Relaxed structures from a DFT study of a C vacancy near the interface of nitrided SiO2 on the polar faces of 4H-SiC

They can include metastable forms and reference structures, such as a clean host or a free molecule. Learned potentials proposed many of the starting structures, and made any amorphous part.

A periodic cell (C165H6N26O124Si244, charge +2), relaxed in HSE06:
565
Lattice="10.6704 11.089 0 -11.524 11.089 0 -0.4669 -0.38 26.8402" pbc="T T T"
C -3.533 11.789 0.56
C 7.566 11.785 0.559
C 3.287 7.292 0.703
C 0.205 7.944 0.69
C -9.487 13.15 0.73
C 1.604 13.15 0.73
C 2.863 18.379 0.7
C -0.22 19.033 0.691
C -0.963 2.937 0.818
C -4.757 6.513 0.76
C -1.397 14.033 0.831
C -5.186 17.606 0.772
C 1.22 5.057 0.885
N -2.722 8.786 0.911
N 8.374 8.777 0.928
N -5.689 9.565 0.893
N 5.407 9.566 0.896
N -0.554 10.972 0.922
N 10.547 10.966 0.923
N 4.581 12.465 0.95
C 0.792 16.147 0.884
N -1.847 5.821 1.032
N -8.643 10.247 0.966
N 2.451 10.25 0.966
N -6.513 12.465 0.952
N -4.425 14.698 1.012
N 6.672 14.693 0.995
N -7.317 15.375 1.021
N 3.77 15.371 0.998
N -2.277 16.912 1.047
Si -6.067 7.85 1.295
Si 5.023 7.859 1.293
Si 1.989 8.551 1.343
Si -1.051 9.285 1.309
Si -3.992 10.004 1.27
Si 7.102 10.012 1.27
Si -1.795 12.22 1.322
Si 9.305 12.223 1.322
Si 1.571 19.637 1.342
Si -1.47 20.376 1.311
Si 0.768 3.33 1.439
Si -2.319 4.133 1.448
Si 2.945 5.522 1.443
Si -3.05 7.073 1.417
Si -6.955 10.752 1.38
Si 4.137 10.761 1.38
Si -9.942 11.412 1.372
Si 1.151 11.414 1.373
Si -4.839 12.981 1.363
Si 6.258 12.99 1.365
Si -7.762 13.672 1.382
Si 3.335 13.678 1.379
Si 0.345 14.42 1.438
Si -2.75 15.228 1.444
Si 2.526 16.606 1.438
Si -3.476 18.164 1.412
Si -0.16 6.248 1.48
Si -5.675 15.868 1.452
Si 5.42 15.865 1.451
Si -0.577 17.339 1.476
C -6.103 7.771 3.211
C 4.992 7.774 3.213
C 1.991 8.497 3.242
C -0.971 9.238 3.222
C -3.967 10.028 3.2
C 7.13 10.029 3.201
C -1.84 12.222 3.229
C 9.259 12.22 3.227
C 1.567 19.585 3.241
C -1.396 20.326 3.225
C 0.749 3.332 3.307
C -2.264 4.085 3.314
C 2.885 5.565 3.312
C -0.118 6.287 3.332
C -3.118 7.055 3.292
C -6.954 10.731 3.267
C 4.142 10.733 3.267
C -9.944 11.467 3.264
C 1.152 11.468 3.264
C -4.812 12.942 3.259
C 6.286 12.943 3.256
C -7.808 13.679 3.279
C 3.288 13.679 3.274
C 0.322 14.422 3.308
C -2.692 15.177 3.348
C 5.432 15.916 3.316
C 2.458 16.653 3.308
C -0.542 17.376 3.333
C -3.545 18.146 3.322
C -5.663 15.917 3.354
Si 0.301 1.604 3.894
Si 2.451 3.828 3.922
Si -0.55 4.56 3.931
Si -3.539 5.327 3.932
Si 4.574 6.074 3.91
Si 1.587 6.789 3.916
Si -1.409 7.537 3.914
Si -4.398 8.294 3.869
Si 6.688 8.311 3.861
Si -7.385 9.002 3.873
Si 3.703 9.011 3.873
Si 0.72 9.739 3.882
Si -2.259 10.48 3.853
Si 8.84 10.49 3.853
Si -5.248 11.219 3.889
Si 5.847 11.233 3.888
Si -8.237 11.953 3.901
Si 2.86 11.96 3.902
Si -0.124 12.691 3.892
Si -3.118 13.424 3.892
Si 7.981 13.442 3.9
Si -6.1 14.162 3.903
Si 5.002 14.179 3.908
Si 2.034 14.919 3.92
Si -0.958 15.652 3.924
Si -3.962 16.42 3.872
Si 4.161 17.151 3.915
Si 1.174 17.877 3.916
Si -1.819 18.631 3.906
Si 0.301 20.827 3.88
C 0.301 1.605 5.784
C 2.45 3.834 5.805
C -0.547 4.568 5.809
C -3.54 5.324 5.81
C 4.593 6.072 5.796
C 1.591 6.792 5.805
C -1.409 7.538 5.799
C -4.402 8.282 5.776
C 6.685 8.273 5.77
C -7.386 9.002 5.779
C 3.709 9.003 5.78
C 0.726 9.736 5.779
C -2.264 10.48 5.758
C 8.836 10.477 5.76
C -5.248 11.225 5.789
C 5.847 11.223 5.787
C -8.231 11.96 5.794
C 2.862 11.962 5.794
C -0.128 12.697 5.784
C -3.125 13.439 5.785
C 7.985 13.438 5.791
C -6.077 14.178 5.792
C 5.005 14.181 5.795
C 2.02 14.926 5.802
C -0.979 15.669 5.802
C 4.154 17.151 5.8
C 1.161 17.879 5.805
C -1.834 18.612 5.793
C 0.301 20.82 5.778
Si 0.73 3.334 6.414
Si -2.265 4.084 6.411
Si 2.856 5.559 6.427
Si -0.131 6.303 6.416
Si -3.118 7.048 6.424
Si -6.101 7.781 6.424
Si 4.981 7.797 6.436
Si 2.004 8.515 6.43
Si -0.978 9.254 6.417
Si -3.969 9.991 6.413
Si 7.132 10.019 6.417
Si -6.956 10.722 6.42
Si 4.138 10.731 6.42
Si -9.945 11.459 6.405
Si 1.158 11.454 6.404
Si -1.82 12.18 6.403
Si 9.263 12.203 6.399
Si -4.821 12.928 6.435
Si 6.281 12.951 6.423
Si -7.815 13.68 6.423
Si 3.304 13.687 6.417
Si 0.326 14.41 6.418
Si -2.602 15.082 6.44
Si 5.427 15.912 6.427
Si 2.456 16.652 6.422
Si -0.537 17.397 6.426
Si 1.586 19.601 6.43
Si -1.4 20.365 6.422
Si -5.796 15.874 6.465
Si -3.519 18.261 6.453
C -1.408 1.102 8.274
C 0.737 3.336 8.291
C -2.27 4.089 8.28
C -5.249 4.821 8.312
C 2.879 5.563 8.295
C -0.133 6.31 8.288
C -3.116 7.045 8.313
C -6.104 7.777 8.311
C 4.989 7.78 8.313
C -9.091 8.511 8.322
C 2.004 8.512 8.323
C -0.979 9.261 8.306
C -3.971 9.993 8.302
C 7.125 9.994 8.301
C -6.958 10.725 8.312
C 4.138 10.728 8.311
C -9.939 11.452 8.28
C 1.156 11.454 8.28
C -1.837 12.192 8.272
C -4.819 12.948 8.31
C 6.279 12.951 8.307
C -7.789 13.691 8.291
C 3.306 13.693 8.291
C 0.308 14.428 8.288
C -2.715 15.194 8.265
C -5.661 15.915 8.302
C 2.453 16.652 8.295
C -0.558 17.399 8.289
C -3.549 18.115 8.297
C -1.404 20.347 8.305
Si -1.007 2.839 8.868
Si -3.966 3.594 8.939
Si 1.157 5.096 8.894
Si -1.83 5.804 8.936
Si -4.824 6.545 8.948
Si -2.685 8.769 8.943
Si 8.416 8.791 8.943
Si -11.639 10.989 8.94
Si -0.54 10.979 8.94
Si -3.538 11.709 8.941
Si 7.56 11.725 8.939
Si -6.53 12.447 8.947
Si 4.57 12.457 8.943
Si -9.494 13.165 8.892
Si 1.613 13.164 8.891
Si -1.418 13.914 8.865
Si -4.398 14.667 8.945
Si 0.746 16.187 8.895
Si -2.242 16.899 8.939
Si 4.125 4.321 8.956
Si 6.26 6.557 8.952
Si -7.806 7.279 8.961
Si 3.28 7.283 8.965
Si 0.289 8.021 8.956
Si -5.677 9.491 8.951
Si 5.415 9.502 8.953
Si -8.667 10.234 8.96
Si 2.429 10.236 8.96
Si 3.721 15.416 8.953
Si -0.128 19.114 8.959
C -1.013 2.835 10.711
C 1.166 5.109 10.748
C -9.478 13.156 10.745
C 1.618 13.157 10.744
C -1.444 13.931 10.704
C 0.739 16.199 10.748
C -3.959 3.598 10.828
C -1.825 5.801 10.832
C -4.822 6.545 10.838
C -2.683 8.781 10.831
C -5.684 9.483 10.845
C 5.412 9.484 10.844
C -11.633 10.992 10.837
C -0.536 10.995 10.837
C -3.537 11.723 10.828
C 7.561 11.722 10.828
C -6.532 12.455 10.832
C 4.565 12.456 10.832
C -4.386 14.688 10.823
C -2.253 16.891 10.825
C -5.249 17.634 10.832
C -3.111 19.865 10.824
C -7.817 7.27 10.861
C 3.279 7.271 10.861
C 0.278 8.019 10.858
C -8.675 10.229 10.864
C 2.422 10.23 10.864
C -7.373 15.419 10.851
C 3.72 15.418 10.855
C -0.148 19.107 10.857
Si 0.731 3.335 11.143
Si 0.308 14.426 11.141
Si -1.389 1.146 11.438
Si -2.232 4.065 11.44
Si -3.107 7.048 11.437
Si -1.817 12.232 11.436
Si -4.826 12.959 11.442
Si 6.272 12.965 11.441
Si -2.659 15.155 11.44
Si -3.535 18.138 11.437
Si -5.231 4.823 11.482
Si 2.841 5.543 11.494
Si -0.123 6.277 11.492
Si -6.111 7.75 11.497
Si 4.982 7.754 11.496
Si -9.111 8.495 11.489
Si 1.981 8.498 11.489
Si -0.981 9.282 11.478
Si -3.979 9.998 11.456
Si 7.116 10.003 11.454
Si -6.958 10.724 11.464
Si 4.137 10.729 11.464
Si -9.934 11.484 11.507
Si 1.162 11.486 11.507
Si -7.821 13.687 11.464
Si 3.278 13.692 11.464
Si -5.659 15.912 11.482
Si 2.42 16.631 11.494
Si -0.545 17.367 11.493
Si -1.404 20.371 11.477
C 0.733 3.33 12.864
C 0.302 14.418 12.861
C -1.371 1.173 13.33
C -3.099 7.061 13.296
C -3.99 10.012 13.336
C 7.108 10.011 13.333
C -6.962 10.713 13.348
C 4.135 10.713 13.348
C -1.799 12.264 13.327
C -4.842 12.977 13.304
C 6.255 12.976 13.305
C -2.623 15.141 13.347
C -3.526 18.15 13.292
C -2.194 4.051 13.352
C -5.192 4.833 13.391
C 2.823 5.502 13.423
C -0.129 6.253 13.438
C -6.131 7.722 13.413
C 4.967 7.722 13.409
C -9.132 8.485 13.366
C 1.966 8.485 13.366
C -0.987 9.316 13.381
C -7.837 13.704 13.364
C 3.259 13.704 13.366
C -5.619 15.923 13.386
C 2.395 16.591 13.424
C -0.558 17.342 13.436
C -1.415 20.404 13.378
C -9.934 11.508 13.486
C 1.163 11.508 13.486
Si 0.357 1.842 13.888
Si -2.692 2.359 13.923
Si 2.208 3.737 13.881
Si -0.375 4.384 13.895
Si -3.432 5.334 13.922
Si -7.416 8.983 13.927
Si 3.68 8.984 13.926
Si -2.297 10.557 13.942
Si 8.8 10.558 13.941
Si -5.271 11.253 13.944
Si 5.826 11.254 13.944
Si -0.071 12.93 13.887
Si -3.119 13.448 13.921
Si 1.781 14.826 13.878
Si -0.802 15.473 13.894
Si -3.86 16.424 13.919
Si -1.421 7.586 13.956
Si -4.399 8.265 13.967
Si 6.698 8.267 13.964
Si -8.19 11.98 14.002
Si 2.907 11.981 14.003
Si -6.105 14.219 13.989
Si 4.993 14.219 13.991
Si -1.848 18.675 13.955
Si -6.547 5.961 14.056
Si 4.549 5.962 14.054
Si 1.564 6.734 14.083
Si -10.381 9.744 14.065
Si 0.716 9.744 14.067
Si 1.138 17.823 14.083
C 0.734 3.3 15.177
C 0.304 14.389 15.173
H -4.385 8.264 15.447
H 6.713 8.26 15.443
O -3.133 5.46 15.529
O -7.619 8.945 15.545
O 3.483 8.94 15.544
O -3.561 16.549 15.526
O -2.708 2.191 15.558
O -2.55 10.748 15.571
O 8.545 10.742 15.571
O -7.883 12.066 15.62
O 3.214 12.063 15.621
O -3.136 13.285 15.556
O 4.55 5.674 15.688
N -1.592 7.784 15.665
N -5.225 11.51 15.681
N 5.871 11.506 15.681
N -6.151 14.199 15.745
N 4.946 14.197 15.747
O 4.119 16.761 15.691
N -2.022 18.873 15.662
N 0.737 9.428 15.805
N 0.305 20.518 15.804
N 1.634 6.798 15.856
N 1.203 17.889 15.856
Si 7.492 11.847 16.188
Si -3.604 11.851 16.188
H 0.719 3.27 16.264
Si -8.972 8.443 16.286
Si 2.129 8.44 16.286
Si -6.469 12.562 16.289
Si 4.628 12.56 16.289
H 0.289 14.361 16.261
Si -2.103 6.325 16.428
Si -2.532 17.415 16.427
O -0.731 5.45 16.684
Si -0.616 8.781 16.694
Si -6.509 15.589 16.734
Si 4.589 15.587 16.736
O -1.161 16.539 16.682
Si -1.048 19.871 16.693
Si 0.613 6.261 17.176
Si 0.183 17.351 17.174
O -4.968 5.183 17.702
O -2.867 6.77 17.747
O 0.032 7.687 17.713
O -5.395 16.271 17.701
O -3.298 17.861 17.744
O -0.401 18.776 17.711
O -8.521 8.441 17.811
O 2.584 8.436 17.81
O -1.308 9.705 17.822
O -3.613 11.964 17.764
O 7.483 11.958 17.764
O -7.595 15.023 17.837
O 3.503 15.021 17.839
O -1.741 20.794 17.821
O -6.621 12.613 17.901
O 4.476 12.609 17.902
Si -4.212 6.349 18.523
Si -4.642 17.438 18.523
O 1.157 5.661 18.602
O 0.725 16.751 18.601
O -5.125 7.675 18.695
O 5.967 7.673 18.697
O 0.283 0.663 18.829
O -0.151 11.757 18.836
Si -7.526 13.678 18.754
Si 3.57 13.675 18.754
O -9.007 13.079 18.958
O 2.088 13.078 18.954
Si -1.081 10.48 19.218
Si -1.507 21.57 19.216
Si 2.463 8.86 19.348
O -5.072 10.339 19.306
O 6.03 10.335 19.31
Si -3.903 11.466 19.265
Si 7.195 11.467 19.266
Si -8.632 8.86 19.351
O -9.025 10.426 19.38
O 2.063 10.424 19.369
Si -9.801 11.835 19.569
Si 1.294 11.835 19.567
Si -5.562 8.839 19.733
Si 5.533 8.839 19.735
O -2.528 10.826 19.769
O 8.575 10.836 19.773
O -3.648 5.805 19.927
O -4.076 16.895 19.926
Si 0.685 6.378 20.022
O -7.151 8.771 19.972
O 3.943 8.778 19.974
Si 0.256 17.469 20.022
O -0.948 6.202 20.122
O 1.427 7.84 20.078
O -4.107 12.807 20.137
O 6.985 12.808 20.135
O -1.378 17.297 20.123
O 1.001 18.929 20.078
O -6.905 13.878 20.223
O 4.189 13.872 20.223
O -0.377 9.831 20.565
O -0.802 20.918 20.562
Si -2.286 5.504 20.746
Si -2.714 16.595 20.747
O -2.595 14.968 20.85
O -2.171 3.877 20.851
O -4.883 8.468 21.142
O 6.207 8.462 21.146
O -10.103 11.967 21.169
O 1.002 11.964 21.168
Si -3.181 2.699 21.331
Si -3.605 13.79 21.331
O 1.2 5.672 21.394
O 0.768 16.759 21.392
Si -6.392 13.701 21.74
Si 4.701 13.696 21.741
Si -10.886 10.693 21.827
Si 0.214 10.694 21.828
O -4.974 14.47 21.887
O 6.119 14.465 21.889
O -2.523 6.105 22.219
O -3.474 10.414 22.166
O 7.617 10.411 22.162
O -6.082 12.165 22.173
O 5.012 12.16 22.174
O -2.956 17.192 22.221
O -2.459 1.832 22.498
Si -4.478 9.205 22.5
Si 6.613 9.205 22.501
O -2.884 12.926 22.501
O -0.566 0.064 22.775
O -9.836 9.931 22.801
O 1.261 9.929 22.804
O -0.988 11.162 22.776
O -7.521 14.213 22.762
O 3.569 14.205 22.759
Si 1.303 5.778 22.995
Si -2.546 11.423 22.999
Si 8.547 11.418 22.997
Si 0.873 16.866 22.992
O -5.755 9.817 23.27
O 5.337 9.814 23.273
O -3.749 8.147 23.432
O 7.342 8.146 23.434
O 1.845 4.366 23.531
Si -3.361 6.596 23.485
O 2.357 6.909 23.462
Si -6.232 11.325 23.545
Si 4.863 11.325 23.549
O 1.415 15.455 23.528
Si -3.79 17.687 23.487
O 1.918 18.002 23.459
O -4.695 5.702 23.685
O -5.123 16.79 23.697
O -0.079 6.114 23.754
O -0.512 17.197 23.751
O -7.789 11.301 23.889
O 3.306 11.3 23.898
Si 3.194 3.664 24.035
Si 2.764 14.753 24.032
Si -9.059 10.361 24.16
Si 2.035 10.361 24.163
O -2.894 11.115 24.571
O 8.198 11.106 24.568
O -6.512 7.317 24.705
O 4.588 7.319 24.728
O 4.196 4.685 24.794
Si -5.803 5.863 24.835
Si 5.293 5.863 24.845
O -2.451 6.53 24.802
Si -8.108 7.524 24.796
Si 2.989 7.524 24.802
O -5.38 11.957 24.796
O 5.717 11.957 24.797
O 3.769 15.774 24.783
O -2.88 17.625 24.805
O -8.543 9.053 24.933
O 2.55 9.052 24.936
Si -0.966 6.049 25.101
O -10.002 11.229 25.14
O 1.088 11.23 25.139
O -8.869 13.637 25.08
O 2.218 13.638 25.076
Si -1.395 17.141 25.098
O -0.042 2.169 25.235
O -0.479 13.26 25.246
O -2.816 2.364 25.372
O -3.252 13.46 25.383
O -1.111 4.473 25.495
Si -3.917 11.955 25.513
Si 7.182 11.954 25.512
O -1.549 15.568 25.505
Si 1.437 1.66 25.685
Si 1.005 12.75 25.687
Si -1.355 2.913 25.836
Si -1.79 14.008 25.842
O 2.533 6.715 26.146
O -0.298 7.139 26.143
O 2.108 17.806 26.142
O -0.727 18.227 26.143
O -4.987 5.865 26.225
O -5.413 16.943 26.24
H 0.792 4.684 26.636
H 0.363 15.773 26.635
